r2SCAN run on tantalum pentoxide in Pmmn finished: rms vibrational amplitude of tantalum along a single axis at T = 0 K = 0.026 angstrom, rms vibrational amplitude of oxygen along a single axis at T = 0 K = 0.059 angstrom
r²SCAN+U shifted to the HSE06 gap run on V4Si4O13 in P-1 finished: absorption coefficient at 589 nm from direct transitions = 4.7 per μm
r²SCAN with spin–orbit coupling run on Ca3Fe2O5Cl2 in I4/mmm finished: orbital magnetic moment of iron with spins along c = 0.016 μB, orbital magnetic moment of iron with spins along [1 −1 0] = 0.017 μB
HSE06 with spin–orbit coupling run on InAs0.875Sb0.125/InP0.6875Sb0.3125 on InAs0.875Sb0.125(001) finished: conduction band offset (InP0.6875Sb0.3125 relative to InAs0.875Sb0.125) = 0.418 eV, calculated band gap of InP0.6875Sb0.3125 = 0.530 eV
r²SCAN with spin–orbit coupling run on FeRh6Ir in P4/mmm finished: anisotropy constant K = -1.08 MJ/m³, magnetic anisotropy energy (MAE) = -0.74 meV per magnetic atom
r²SCAN+rVV10 run on BiSb3Te6 in Cm finished: rms vibrational amplitude of bismuth along a single axis at T = 298 K = 0.121 angstrom, rms vibrational amplitude of antimony along a single axis at T = 298 K = 0.127 angstrom, rms vibrational amplitude of tellurium along a single axis at T = 298 K = 0.110 angstrom
r2SCAN run on EuAuAl in Pnma finished: magnitude of the Au quadrupole coupling constant = 304 MHz, frequency of the uppermost Au NQR line = 154 MHz
r²SCAN+U run on SmVO3 in P21/c (remark: 4f levels left out) finished: hull distance = 0.0 meV atom⁻¹, ρ_calc = 7.11 g/cm^3, net magnetisation without the 4f contribution = 0.00 μB per formula unit; vs experiment: SmVO3 (perovskite, Pnma): density 7.03 g/cm³ (from unit-cell volume)
r²SCAN+rVV10 with HSE06 band edges run on Li3N (10-10)/ZnAs (100) interface finished: valence band offset (Li3N relative to ZnAs) = 0.34 eV, conduction band offset (Li3N relative to ZnAs) = 1.43 eV
r2SCAN run on inverse spinel cobalt ferrite in Imma finished: calculated electronic band gap = 0.0 eV
r²SCAN shifted to the HSE06 gap run on La3SbO3 in C2/m finished: calculated absorption edge offset above Eg = 0.20 eV, absorption coefficient at 589 nm from direct transitions = 12 per μm
r²SCAN+rVV10 run on Rb8I4Br3 in C2/m finished: n(Rb 4p) per atom summed over filled states = 6.0, barycentre of the filled part of the Rb 4p band referenced to the valence band edge Ev = -12.98 eV, n(I 5p) per atom summed over filled states = 5.8, barycentre of the filled part of the I 5p band referenced to the valence band edge Ev = -4.09 eV, n(Br 4p) per atom summed over filled states = 5.8, barycentre of the filled part of the Br 4p band referenced to the valence band edge Ev = -4.40 eV
r²SCAN with spin–orbit coupling run on Zr2CoZn3 in R-3m finished: orbital magnetic moment of zirconium with spins along c = -0.024 μB, local orbital moment on Zr for spin quantisation along the a axis = -0.022 μB
r2SCAN run on CrPd6Au2 in P42/mnm finished: magnitude of the Au quadrupole coupling constant = 69.3 MHz, frequency of the uppermost Au NQR line = 35.0 MHz
r2SCAN run on Ti2CoAl in I4/mmm finished: ΔEf = -0.4 eV per atom
r²SCAN with spin–orbit coupling run on YFeCo3B in P6/mmm finished: orbital magnetic moment of iron with spins along c = 0.048 μB, local orbital moment on Fe for spin quantisation along the a axis = 0.054 μB
r²SCAN+rVV10 run on Y4IrTe2S in P2/m, Mössbauer hyperfine parameters of 193Ir finished: iridium quadrupole splitting Δ = -4.50 mm/s, EFG tensor eigenvalue Vzz for Ir = -28.8 ×10²¹ V/m², EFG asymmetry parameter η at the Ir site = 0.29
r²SCAN+rVV10 run on monolayer GaSe/Sb (01-12) finished: interlayer spacing at the contact = 3.524 angstrom
r2SCAN run on RbPtPb in C2/m finished: daylight transmittance of a 10 nm film = 45 %
r2SCAN run on CoIrAl2 in Fm-3m finished: Re(ε) at 633 nm = -2.3
r²SCAN with spin–orbit coupling run on CrCo2Ir in Amm2 finished: local orbital moment on Ir for spin quantisation along the a axis = 0.090 μB, orbital magnetic moment of iridium with spins along c = 0.106 μB
r²SCAN with HSE06 band edges run on calcium chromate in I41/amd, O monovacancy, defect formation energy minimized over growth conditions (remark: further charges may be stable) finished: defect formation enthalpy with the Fermi energy at midgap = 1.31 eV
r2SCAN run on La2CuSi2 in C2/m finished: ρλ along the worst axis = 87.9 ×10⁻¹⁶ Ω m²
r²SCAN with HSE06 band edges run on In6WO12 in R-3, antisite In on the W sublattice, defect formation energy minimized over growth conditions (remark: further charges may be stable) finished: defect formation energy of the +1 charge state for EF at the valence band edge = 4.12 eV, defect formation energy of the 0 charge state for EF at the valence band edge = 4.83 eV, defect formation energy of the -1 charge state for EF at the valence band edge = 6.42 eV, defect formation energy of the -2 charge state for EF at the valence band edge = 8.00 eV, defect formation energy of the -3 charge state for EF at the valence band edge = 9.44 eV
r2SCAN run on ordered Ba2Mg0.5Zn0.5 in P4/mmm finished: bulk modulus of elasticity = 13.1 GPa
DD-RSH-CAM run on ordered In0.2Al0.8Sb in Imm2, Sb monovacancy, Wyck. 2b, frac. coords. 0 0.5 0.22 (remark: further charges may be stable) finished: (1+/1−) thermodynamic transition level above the valence band edge = 0.66 eV, (1+/1−) thermodynamic transition level below the conduction band edge = 0.97 eV, (1−/3−) thermodynamic transition level above the valence band edge = 1.37 eV, (1−/3−) thermodynamic transition level below the conduction band edge = 0.25 eV
r²SCAN with HSE06 band edges run on HfO2 in Pca21, Pd on Hf's site finished: (2+/1+) thermodynamic transition level above the valence band edge = 0.22 eV, (2+/1+) thermodynamic transition level below the conduction band edge = 5.86 eV, (1+/0) thermodynamic transition level above the valence band edge = 0.82 eV, (1+/0) thermodynamic transition level below the conduction band edge = 5.26 eV, (0/1−) thermodynamic transition level above the valence band edge = 2.12 eV, (0/1−) thermodynamic transition level below the conduction band edge = 3.97 eV
r²SCAN with spin–orbit coupling run on MgMnSb in P4/nmm finished: orbital magnetic moment of manganese with spins along [0 1 −0.49] = 0.037 μB, local orbital moment on Mn for spin quantisation along the a axis = 0.028 μB
r²SCAN+rVV10 run on Ba5Ga2N4 in Cmce finished: ΔEf = -0.7 eV per atom
r2SCAN run on BaRhAsO6 in P312 finished: rms vibrational amplitude of barium along a single axis at T = 0 K = 0.039 angstrom, rms vibrational amplitude of rhodium along a single axis at T = 0 K = 0.031 angstrom, rms vibrational amplitude of arsenic along a single axis at T = 0 K = 0.035 angstrom, rms vibrational amplitude of oxygen along a single axis at T = 0 K = 0.056 angstrom
r²SCAN+rVV10 and r²SCAN run on C4H8BNaO4 in C2/c finished: electron polaron effective mass = 4.0 m₀
r²SCAN with spin–orbit coupling run on CrI2Cl in C2/m finished: orbital magnetic moment of iodine with spins along [−0.45 0 1] = 0.022 μB, orbital magnetic moment of iodine with spins along [1 0 0.65] = 0.020 μB